With r²SCAN, we obtain for Li2MgCl4 [Imma] a magnetic moment of 0.00 μB per atom.
With r2SCAN+D3, we obtain for hexagonal ordered LaBr<sub>1.5</sub>Cl<sub>1.5</sub> [No. 174] a magnetic moment of 0.00 μB per atom.
With r2SCAN+rVV10, we obtain for monoclinic As<sub>2</sub>TeSe<sub>2</sub> [No. 14] a magnetic moment of 0.00 μB per atom.
Calculations on La2Os [Pnnm] with GGA-PBE yield a magnetic moment of 0.00 μB per atom.
Calculations on monoclinic Mg<sub>2</sub>AlO<sub>2</sub>(PO<sub>4</sub>) [No. 12] with r²SCAN yield a magnetic moment of 0.00 μB per atom.
With r²SCAN, we obtain for hexagonal ThNi<sub>2</sub>Al<sub>3</sub> [No. 191] a magnetic moment of 0.00 μB per atom.
With r²SCAN, we obtain for DyCo2Si2 [I4/mmm] (remark: 4f moments left out) a magnetic moment of 0.00 μB per atom.
Calculations on orthorhombic AcPt<sub>2</sub>Ge [No. 63] with r²SCAN yield a magnetic moment of 0.00 μB per atom.
Calculations on Na4SiS4 [P-421c] with r²SCAN yield a magnetic moment of 0.00 μB per atom.
Calculations on tetragonal MgPt<sub>3</sub>B [No. 99] with r²SCAN yield a magnetic moment of 0.00 μB per atom.
With r²SCAN, we obtain for orthorhombic LaCu [No. 62] a magnetic moment of 0.00 μB per atom.
Calculations on cubic WGa<sub>4</sub> [No. 229] with r²SCAN yield a magnetic moment of 0.00 μB per atom.
With r²SCAN, we obtain for monoclinic Nd<sub>2</sub>BeTiO<sub>6</sub> [No. 12] (remark: 4f moments left out) a magnetic moment of 0.00 μB per atom.
With r2SCAN+rVV10, we obtain for rhombohedral Ta<sub>2</sub>Se<sub>3</sub> [No. 160] a magnetic moment of 0.00 μB per atom.
Calculations on Ca26PdS27 [I4/mmm] with r²SCAN yield a magnetic moment of 0.00 μB per atom.
Calculations on hexagonal Li<sub>2</sub>MoN<sub>2</sub> [No. 194] with r²SCAN yield a magnetic moment of 0.00 μB per atom.
With r²SCAN, we obtain for trigonal Ti<sub>2</sub>Nb<sub>4</sub>O<sub>2</sub>N<sub>5</sub> [No. 164] a magnetic moment of 0.00 μB per atom.
With r²SCAN, we obtain for monoclinic Na<sub>4</sub>P<sub>4</sub>O<sub>8</sub>N<sub>4</sub>H<sub>4</sub>·2H<sub>2</sub>O [No. 15] a magnetic moment of 0.00 μB per atom.
With HSE, we obtain for rock-salt chromium(III) nitride [No. 225] a magnetic moment of 0.00 μB per atom.
With r²SCAN, we obtain for Sm2Pd2Pb [P4/mbm] (remark: 4f moments left out) a magnetic moment of 0.00 μB per atom.
Calculations on scheelite-type yttrium orthoarsenate with r²SCAN yield a magnetic moment of 0.00 μB per atom.
With r²SCAN, we obtain for Cs3NaMo2O8 [P-3m1] a magnetic moment of 0.00 μB per atom.
Calculations on rhombohedral caesium silver antimony chloride [No. 166] with r2SCAN+rVV10 yield a magnetic moment of 0.00 μB per atom.
Calculations on cubic cesium hexafluoroaurate(V) [No. 216] with r²SCAN yield a magnetic moment of 0.00 μB per atom.
Calculations on rhombohedral CsY<sub>3</sub>Te<sub>4</sub> [No. 166] with GGA-PBE yield a magnetic moment of 0.00 μB per atom.
Calculations on trigonal Zr<sub>3</sub>Ni<sub>3</sub>CuSn<sub>3</sub> [No. 156] with r²SCAN yield a magnetic moment of 0.00 μB per atom.
With r2SCAN+rVV10, we obtain for cubic ZrTeS [No. 198] a magnetic moment of 0.00 μB per atom.
Calculations on tetragonal ThIr<sub>2</sub>Si<sub>2</sub> [No. 129] with r²SCAN yield a magnetic moment of 0.00 μB per atom.
With r2SCAN+rVV10, we obtain for ZrBeSi [P63/mmc] a magnetic moment of 0.00 μB per atom.
With GGA-PBEsol, we obtain for hexagonal Ba<sub>4</sub>Al<sub>5</sub> [No. 194] a magnetic moment of 0.00 μB per atom.
With r²SCAN, we obtain for L12 YPt<sub>3</sub> a magnetic moment of 0.00 μB per atom.
With r2SCAN+rVV10, we obtain for monoclinic Berthollet's salt [No. 11] a magnetic moment of 0.00 μB per atom.